Simulation summary

crystal	space group	case	method	remark	result
Ir2PtNiSi4	Pm	ruthenium atom occupying an iridium lattice site (next to 2 Ir, 2 Ni and 6 Si), on 1 of 8 sublattice sites	DFT (LDA)	-	density of states N(E) averaged over approximately EF ± 0.4 eV 0.255 states/eV per atom
Zr2CSe	R-3m	lead atom occupying a zirconium lattice site, on 1 of 14 sublattice sites	DFT-r2SCAN	-	density of states N(E) averaged over approximately EF ± 0.4 eV 0.262 states/eV per atom
Ti3NbSi8	Cm	hafnium atom occupying a titanium lattice site (site 1 of 2), on 1 of 6 sublattice sites	DFT-PBE	-	density of states N(E) averaged over approximately EF ± 0.4 eV 0.355 states/eV per atom
Sn2Si3Ge4C	P3m1	-	DFT-PBEsol	-	density of states N(E) averaged over approximately EF ± 0.4 eV 0.211 states/eV per atom
ZnSiSb2	R3m	gallium atom occupying a zinc lattice site, on 1 of 7 sublattice sites	PBE+D3(BJ)	-	density of states N(E) averaged over approximately EF ± 0.4 eV 0.231 states/eV per atom
GaAlCO	P3m1	silicon atom occupying an aluminum lattice site, on 1 of 9 sublattice sites	DFT (LDA)	-	density of states N(E) averaged over approximately EF ± 0.4 eV 0.085 states/eV per atom
HfPtSe2Te2	-	2D form	r2SCAN+D3(BJ)-ATM	doubtful	density of states N(E) averaged over approximately EF ± 0.4 eV 0.205 states/eV per atom
ordered W0.25Mo0.75S0.25Te1.75	Pm	arsenic atom occupying a sulfur lattice site, on 1 of 4 sublattice sites	DFT-r2SCAN	-	density of states N(E) averaged over approximately EF ± 0.4 eV 0.287 states/eV per atom
NbMoS4	C2/m	-	DFT (LDA)	doubtful	density of states N(E) averaged over approximately EF ± 0.4 eV 0.447 states/eV per atom
Ti6CN5	P-1	-	r2SCAN+D3(BJ)-ATM	-	density of states N(E) averaged over approximately EF ± 0.4 eV 0.383 states/eV per atom
fcc potassium	-	neutral oxygen at an interstitial site, 27-atom supercell	DFT-PBEsol	-	density of states N(E) averaged over approximately EF ± 0.4 eV 0.690 states/eV per atom
Co3NiH4	Pm-3m	-	DFT-PBEsol	-	density of states N(E) averaged over approximately EF ± 0.4 eV 0.808 states/eV per atom; spin polarization near the Fermi level -61.33 %; largest local spin magnetic moment μ_spin 1.048 μB; ΔE_mix vs. Fm-3m NiH and Fm-3m CoH 35.69 meV/atom
Ag3In3Sn2	P3m1	lead atom occupying an indium lattice site (next to 9 In and 3 Sn), on 1 of 12 sublattice sites	DFT-PBE	-	density of states N(E) averaged over approximately EF ± 0.4 eV 0.386 states/eV per atom
Si3C	P3m1	-	rSCAN	-	density of states N(E) averaged over approximately EF ± 0.4 eV 0.168 states/eV per atom
RhAsI	-	sheet	DFT-PBE	doubtful	density of states N(E) averaged over approximately EF ± 0.4 eV 0.593 states/eV per atom
Hf2ZrCN2	P3m1	bismuth atom occupying a hafnium lattice site (next to 3 C and 3 N), on 1 of 8 sublattice sites	r2SCAN+SOC	-	density of states N(E) averaged over approximately EF ± 0.4 eV 0.248 states/eV per atom
GaAlNAs	R3m	sulfur atom occupying an arsenic lattice site, on 1 of 7 sublattice sites	DFT-PBE	-	density of states N(E) averaged over approximately EF ± 0.4 eV 0.096 states/eV per atom
TiTaNb2N4	P3m1	neutral nitrogen vacancy (next to 3 Nb and 3 Ta), 32-atom supercell	DFT-r2SCAN	-	density of states N(E) averaged over approximately EF ± 0.4 eV 0.336 states/eV per atom
TaNbC	P3m1	neutral C vacancy, 27-atom cell	DFT-r2SCAN	-	density of states N(E) averaged over approximately EF ± 0.4 eV 0.426 states/eV per atom
Si2CGe	P3m1	neutral antisite silicon on the carbon sublattice, 36-atom supercell	r2SCAN+rVV10	-	density of states N(E) averaged over approximately EF ± 0.4 eV 0.180 states/eV per atom
MnVC2	P-6m2	-	r2SCAN+rVV10	-	density of states N(E) averaged over approximately EF ± 0.4 eV 0.380 states/eV per atom
W2MoSi6	Fmmm	neutral tungsten vacancy, 27-atom supercell	optB88-vdW	-	density of states N(E) averaged over approximately EF ± 0.4 eV 0.157 states/eV per atom
ZnGe2SiTe2	R3m	neutral antisite tellurium on the zinc sublattice, 24-atom supercell	PBE+D3(BJ)	-	density of states N(E) averaged over approximately EF ± 0.4 eV 0.234 states/eV per atom
MgSnN2	P-6m2	neutral Li interstitial, 32-atom cell	DFT-PBE	-	density of states N(E) averaged over approximately EF ± 0.4 eV 0.047 states/eV per atom
Ge5C	P-62m	arsenic atom occupying a carbon lattice site, 16.7% As substitution	GFN1-xTB (tight binding)	-	density of states N(E) averaged over approximately EF ± 0.4 eV 0.143 states/eV per atom
Cu3AsSe4	I-42m	germanium atom occupying an arsenic lattice site, on 1 of 4 sublattice sites	DFT-PBEsol	-	density of states N(E) averaged over approximately EF ± 0.4 eV 0.456 states/eV per atom
Ti2CoAl3	P4mm	zinc atom occupying an aluminum lattice site (next to 8 Al, 1 Co and 4 Ti), 8.33% Zn substitution	DFT-PBEsol	-	density of states N(E) averaged over approximately EF ± 0.4 eV 0.762 states/eV per atom; spin polarization near the Fermi level -0.81 %; net spin magnetic moment per cell 1.028 μB; largest local spin magnetic moment μ_spin 0.354 μB
TiPtSe4	P-3m1	neutral Se vacancy (site 2 of 4), 36-atom cell	PBE+D3(BJ)	-	density of states N(E) averaged over approximately EF ± 0.4 eV 0.337 states/eV per atom
AgCuIn4	I422	neutral copper vacancy, 24-atom supercell	r2SCAN+D3(BJ)	-	density of states N(E) averaged over approximately EF ± 0.4 eV 0.387 states/eV per atom
ordered TiMo0.5W0.5S4	Pm	-	GFN1-xTB (tight binding)	doubtful: it relaxed to a cell whose proportions differ from the given one's by over 8%	density of states N(E) averaged over approximately EF ± 0.4 eV 0.546 states/eV per atom; polycrystalline shear modulus in the Voigt-Reuss-Hill approximation 23.49 GPa; VRH-averaged elastic modulus E 61.86 GPa; Γ-point frequency of the computational cell's topmost phonon branch 417.4 1/cm; ΔE_mix vs. R3m TiMoS4 and R3m TiWS4 -3.738 meV/atom; ν_VRH 0.317
Ti4VCN4	R3m	O substituting for N (site 3 of 4), 8.33% O	DFT-PBE	-	density of states N(E) averaged over approximately EF ± 0.4 eV 0.486 states/eV per atom; spin polarization near the Fermi level 9.33 %; net spin magnetic moment per cell 1.894 μB; largest local spin magnetic moment μ_spin 0.651 μB
Ta3Ge4Si2	C222	-	DFT-PBE	-	density of states N(E) averaged over approximately EF ± 0.4 eV 0.317 states/eV per atom